initially clean asymmetric-dimer Ge(100)-p(2×2) with HF added to a coverage of 1.6 × 10¹⁴ cm⁻², recoil ejection of H from the surface, H atom 0.15 Å below the topmost atom, with 1 H-Ge bond to the surface, 3.278 eV recoil along the outward surface normal, 1.28 nm² cell, 0 K, single trajectory
functional: r²SCAN molecular dynamics
kinetic energy of the H along the normal (at 2.28 fs): 2.24 eV
kinetic energy of the H along the normal (at 5.35 fs): 0.94 eV
kinetic energy of the H along the normal (at 9.99 fs): 0.42 eV
kinetic energy of the H along the normal (at 16.62 fs): 0.21 eV

Si(100)-(2×1), with one H on each dimer atom, then modified (added HF: 2.5 per nm²), recoil ejection of H from the surface, kick along the outward normal to the H atom, which has 1 H-Si bond to the surface and lies 0.31 Å below the highest atom, 1.18 nm² cell at 0 K, one trajectory after a recoil of 3.707 eV
functional: r²SCAN molecular dynamics
kinetic energy of the H along the normal (at 2.14 fs): 2.58 eV
kinetic energy of the H along the normal (at 4.96 fs): 1.15 eV
kinetic energy of the H along the normal (at 9.24 fs): 0.50 eV
kinetic energy of the H along the normal (at 15.34 fs): 0.25 eV